Computed values

A sheet of CuSnO2 (space group P4mm) (1 layer) was studied in PBE+D3(BJ) (remark: doubtful), where its electronic density of states near the Fermi level (within about 0.2 eV) equals 0.243 states/eV per atom.
an orthorhombic TiVSi₄(0 1 0) slab (space group Amm2) (film thickness 3.5 Å) was studied in BLYP, where its electronic density of states near the Fermi level (within about 0.2 eV) equals 1.202 states/eV per atom.